crystal & space group & case & functional & remark & net spin moment [μB/atom] \\
\hline
Hf3S10V2 & C2/m & - & rVV10 & - & 0.1 \\
I6Rb2Re & Fm-3m & (111) surface plane, slab thickness = 19.4 Å & TASK & not the ground state & 0.3 \\
AuCrTe2 & R-3m & (10-10) surface plane, slab thickness = 3.4 Å & DFT (PBEsol) & - & 0.8 \\
RuNbO4 & I41md & (110) surface, 4.8 Å film & DFT (PBEsol) & - & 0.2 \\